First-principles data

RPBE ΔSCF on r2SCAN+rVV10 geometries predicts that a Cl atom (bonded to Al) of intact adsorbed AlCl3 on bare cubic TaN(100), distorted (coverage 0.65 per nm²) (remark: not checked against measurements; the thin slab distorts; the surface is metastable, as it has a lower form; the slab is probably too thin, so it may be 0.4 eV off) has a Cl 2p3/2 CLS vs. Al-bonded Cl in gas-phase AlCl3 (WF of the adsorbate-free surface added) of -2.86 eV.

PBEsol ΔSCF on r2SCAN+rVV10 geometries predicts that a surface Cu atom (bonded to 9 Cu, and to S of the adsorbate; 0.1 Å above the adsorbate-free surface's top heavy atom) beside intact adsorbed MeSH on Cu(111) (clean surface) (1.14 nm⁻² coverage) (remark: its lab check passed, but had no case like this) has a Cu 2p3/2 core-level binding energy relative to EF (calibrated against one experimental peak) of 932.81 eV and a ΔBE(Cu 2p3/2) vs. the substrate peak of 0.00 eV.